Computed values

Crystal & Space group & System & Theory & Calculated E_g^dir [eV] \\
\hline
ZnAg2SiS3Se & #8 & lattice parameters set to Ag2CdSiS3Se values & DSH & 2.094 \\
YSc4N5 & #87 & - & LC-ωPBE & 6.545 \\